{"formula": "MnAgSe2", "sg": "R3m, No. 160", "xc": "OFR2", "total magnetic moment per atom [μ_B/atom]": 1.00}
{"formula": "IrAg2BaF8", "sg": "P2/m, No. 10", "xc": "optPBE-vdW", "total magnetic moment per atom [μ_B/atom]": 0.08}